| Compound | Symmetry | Case | Theory | Remark | Result | experiment |
|---|---|---|---|---|---|---|
| CuZn2AlS4 | I-42m | Al on Zn's site, in the growth that favours it most | r²SCAN with HSE06 band edges | - | defect formation energy with EF halfway between the VBM and CBM 0.42 eV | - |
| Co₃SnB (111) | Pm3̄m | Co₃Sn termination above B | DFT-r2SCAN | - | work function 4.4 eV | - |
| 3R-CuInO₂ | - | C substituting for O | r²SCAN with HSE06 band edges | further charges may be stable | number of unpaired electrons in the 0 charge state 2; number of unpaired electrons in the -1 charge state 1 | - |
| Ba₃AlF₉ | Pnma | H interstitial, in the growth that favours it most | r²SCAN with HSE06 band edges | - | defect formation energy with EF halfway between the VBM and CBM 1.16 eV | - |
| HgBeS₂ (100) | Pna2₁ | S termination above Hg, from the bulk band edges | DFT-r2SCAN | - | E_vac − E_CBM 4.2 eV | - |
| monoclinic YNbO₄ | - | Cl substituting for O, site 8f at 0.16 0.29 0.66 | r²SCAN with HSE06 band edges | further charges may be stable | 0–0 transition energy for hole capture starting from charge state 0 3.82 eV; Franck-Condon shift dFC for capture of a hole by a center of charge 0 0.93 eV; average phonon energy for hole capture in charge state 0 69 meV; lower limit on the Huang–Rhys factor for hole capture by a center of charge 0 13.5; classical barrier for nonradiative hole capture in charge state 0 2.26 eV; PL peak position for radiative hole capture by the 0 charge state 2.89 eV | - |
| hexagonal perovskite Ba₅Ta₄O₁₅ | - | N substituting for O, site 3e at 0.5 0 0, in the growth that favours it most | r²SCAN with HSE06 band edges | - | defect formation energy with EF halfway between the VBM and CBM 1.41 eV | - |
| Bi2B8O15 | P-1 | (100) surface, ending in BiB2O7 over BO | DFT-r2SCAN | - | γ_surf 0.6 J/m^2 | - |
| wurtzite CdS | P63mc | (11-20) surface, ending in CdS over CdS, from the bulk band edges | r²SCAN+rVV10 | - | E_vac − E_VBM 6.3 eV | CdS (P63mc): ionisation energy 7.21 eV |
| As₂S₂.₆₈₈Se₀.₃₁₂ | P2₁/c | substitutionally disordered alloy | r²SCAN+rVV10 | - | atomic volume 24 Å³/atom | - |
| SnNbF7 | P21/m | - | r²SCAN+rVV10 | - | monolayer ionization potential 7.58 eV; monolayer EA 3.59 eV; out-of-plane distance between a layer's outermost nuclei 3.89 angstrom; bulk layer spacing d 4.87 angstrom; minimum interatomic separation between neighbouring layers 2.73 angstrom | - |
| MgZn₂Te₃ | Cc | antisite Te on the Zn sublattice, site 4a at 0.0 0.25 0.5, in the growth that favours it most | r²SCAN+rVV10 with HSE06 band edges | - | defect formation energy with EF halfway between the VBM and CBM 1.91 eV | - |
| GaN | - | Cd–Li defect pair (Cd_Ga–Li_Ga) | DFT-HSE06 | shallow levels aren't counted | lowest stable charge state q_min -3 e | - |
| Sc₉Te₂ (010) | Cmc2₁ | Sc termination above 3 Sc | DFT-r2SCAN | - | average surface energy 1.18 J/m^2; mean tensile surface stress τ (in-plane average) 0.8 N/m | - |
| Na₃OCl | Pm3̄m | Ce substituting for Na | DD-RSH-CAM | further charges may be stable | (3+/2+) triple donor level above the valence band 1.73 eV; (3+/2+) triple donor level below the conduction band 4.25 eV; (2+/1+) double donor level above the valence band 5.11 eV; (2+/1+) double donor level below the conduction band 0.87 eV | - |
| Ca3SnTe4 | P4/mmm | Ca vacancy, site 1a at 0 0 0, in the growth that favours it most | r²SCAN+rVV10 with HSE06 band edges | - | defect formation energy with EF halfway between the VBM and CBM -0.44 eV | - |